Computed values

Calculations on Ni2GaO4 (Fd-3m) (temperature: 1600) with PET-OMat, by classical dynamics yield an average linear CTE (300–1600 K, MD with a universal MLIP) of 12.5 ×10⁻⁶ K⁻¹.

Calculations on TaMoC (C2/m) (temperature: 1600) with PET-MAD, by classical dynamics yield an average linear CTE (300–1600 K, MD with a universal MLIP) of 6.0 ×10⁻⁶ K⁻¹.

Calculations on Sr2AlSbO6 (Fm-3m) (temperature: 1600) with PET-MAD, by classical dynamics yield an average linear CTE (300–1600 K, MD with a universal MLIP) of 13.4 ×10⁻⁶ K⁻¹.

Calculations on TaSi (Immm) (temperature: 1600) with PET-MAD, by classical dynamics yield an average linear CTE (300–1600 K, MD with a universal MLIP) of 6.5 ×10⁻⁶ K⁻¹.

Calculations on ordered Hf0.5Ti0.5N (R-3m) (temperature: 1600) with PET-MAD, by classical dynamics yield an average linear CTE (300–1600 K, MD with a universal MLIP) of 9.3 ×10⁻⁶ K⁻¹.

Calculations on Co2Al5 (P63/mmc) (temperature: 1600) with PET-MAD, by classical dynamics yield an average linear CTE (300–1600 K, MD with a universal MLIP) of 13.0 ×10⁻⁶ K⁻¹.